{"formula": "orthorhombic SrCuO2", "case": "substitutional W impurity at the Cu site, 1 of 8 replaced", "xc": "AM05", "density of states within about 0.4 eV of the Fermi level [states/eV per atom]": 0.219}
{"formula": "hexagonal TaNbMo4P6", "sg": "P-6m2", "xc": "r²SCAN+SOC", "density of states within about 0.4 eV of the Fermi level [states/eV per atom]": 0.430}
{"formula": "D019 Ti3Sn", "sg": "P6_3/mmc", "xc": "OFR2", "density of states within about 0.4 eV of the Fermi level [states/eV per atom]": 1.190}
{"formula": "tetragonal MgPd2Ga", "sg": "P4/mmm", "case": "neutral H interstitial, periodic cell with 32 atoms", "xc": "DFT (r2SCAN)", "density of states within about 0.4 eV of the Fermi level [states/eV per atom]": 0.325}
{"formula": "trigonal Hf2TiTe6", "sg": "P-31m", "xc": "DFT (LDA)", "density of states within about 0.4 eV of the Fermi level [states/eV per atom]": 0.464}
{"formula": "orthorhombic VBr2I", "sg": "Cmcm", "xc": "r²SCAN+D3(BJ)-ATM", "density of states within about 0.4 eV of the Fermi level [states/eV per atom]": 0.399, "spin polarisation near the Fermi level [%]": 98.81, "largest spin moment on one atom [μB]": 1.952}
{"formula": "tetragonal CaPtAl", "sg": "P4/nmm", "case": "substitutional Hf impurity at the Ca site, 1 of 8 replaced", "xc": "AM05", "density of states within about 0.4 eV of the Fermi level [states/eV per atom]": 0.560}
{"formula": "cubic FeNbF6", "sg": "Fm-3m", "case": "neutral Fe-site vacancy, periodic cell with 32 atoms", "xc": "r²SCAN+rVV10", "remark": "doubtful: the run may have ended in a false, metastable or unconverged electronic or spin state", "density of states within about 0.4 eV of the Fermi level [states/eV per atom]": 0.331, "spin polarisation near the Fermi level [%]": -99.99}
{"formula": "tetragonal HfZrAu2Ge4", "sg": "P4mm", "case": "substitutional Ga impurity at the Ge site (next to 4 Au and 4 Hf), 1 of 16 replaced", "xc": "DFT-PBEsol", "density of states within about 0.4 eV of the Fermi level [states/eV per atom]": 0.438}
{"formula": "tetragonal Sr2AuBi", "sg": "P4/mmm", "case": "neutral interstitial Au, periodic cell with 32 atoms", "xc": "GAM", "density of states within about 0.4 eV of the Fermi level [states/eV per atom]": 0.394}
{"formula": "trigonal TiPtSe3Te", "sg": "P3m1", "case": "neutral H interstitial, periodic cell with 24 atoms", "xc": "r²SCAN+rVV10", "density of states within about 0.4 eV of the Fermi level [states/eV per atom]": 0.461}
{"formula": "hexagonal NbSe2 (niobium(IV) selenide)", "sg": "P6_3/mmc", "case": "substitutional Ge impurity at the Se site (site 2 of 2), 1 of 32 replaced", "xc": "HSE06+D3(BJ)", "density of states within about 0.4 eV of the Fermi level [states/eV per atom]": 0.477}